* Au$_{6}$CrPd$_{2}$ [C2/m, No. 12], (001) facet, 12.1 Å film: GGA-PBEsol (remark: not the ground state) workfunction 5.20 eV
* S$_{2}$Se$_{2}$TaW, As$_{\mathrm{Se}}$ (next to 1 Ta and 2 W) in a sheet, 1 in 12: HSE06 (remark: doubtful) workfunction 5.92 eV
* B$_{2}$Ti$_{2}$W [P4/mbm, No. 127], (100) facet, 12.0 Å film: TM workfunction 3.98 eV
* MoPt$_{2}$ [Immm, No. 71], (110) facet, 11.3 Å film: GGA-PBEsol workfunction 5.34 eV
* Y3AsS2 [Immm], (100) surface, 5.9 Å film: rev-vdW-DF2 workfunction 3.19 eV
* MoS$_{4}$Ta [Pc, No. 7], two-dimensional crystal, 1 layer: rVV10 workfunction 6.09 eV
* Ir$_{2}$MnTe$_{6}$, (010) surface slab, about 8 Å thick (on the ordered crystal's own axes), with Ru for the outermost Ir: GGA-PBEsol workfunction 4.73 eV
* Fe$_{4}$MnNi$_{5}$ [P4/m, No. 83], (110) facet, 15.6 Å film: GGA-PBEsol workfunction 4.30 eV
* MgSnSr$_{2}$ [Fm$\bar{3}$m, No. 225], (110) facet, 14.2 Å film: r²SCAN workfunction 3.13 eV
* ScZrZn2 [Fm-3m], (110) surface, 9.3 Å film: HSE12s+SOC workfunction 3.97 eV
* BaMg$_{2}$Si$_{2}$ [I4/mmm, No. 139], (100) facet, 11.5 Å film: vdW-DF-cx workfunction 2.67 eV
* Au$_{2}$PdSn$_{4}$ [C2/m, No. 12], (110) facet, 11.7 Å film: GGA-PBEsol workfunction 4.41 eV
* NTiV$_{2}$ [P4/nmm, No. 129], (100) facet, 4.5 Å film: HSE06 workfunction 3.50 eV
* LaMg$_{2}$Zn$_{4}$ [I4/mmm, No. 139], (100) facet, 6.9 Å film: BEEF-vdW workfunction 4.16 eV
* GeNi$_{4}$Si$_{3}$ [Pmn2$_{1}$, No. 31], (100) facet, 8.3 Å film: HISS workfunction 4.90 eV
* Co$_{4}$Pt [I4/m, No. 87], (110) facet, 8.0 Å film: GGA-PBEsol workfunction 4.31 eV